formula, space group, case, functional, result
Mn2ReAl5, "Amm2, orthorhombic", -, HSE, density of states N(E) averaged over approximately E_F ± 0.4 eV 0.356 states/eV per atom; spin polarisation near the Fermi level -11.94 %; maximum spin magnetic moment on a single atom 3.636 μ_B
Ag5Pt5Sn2, Pmmm, -, HSE, density of states N(E) averaged over approximately E_F ± 0.4 eV 0.321 states/eV per atom
Zn3Mg3Se5Te, "C2/m, monoclinic", -, DFT-LDA, density of states N(E) averaged over approximately E_F ± 0.4 eV 0.224 states/eV per atom
Pd3Te8, "R-3, rhombohedral", +1.6% uniaxial deformation along [0001], AM05, density of states N(E) averaged over approximately E_F ± 0.4 eV 0.528 states/eV per atom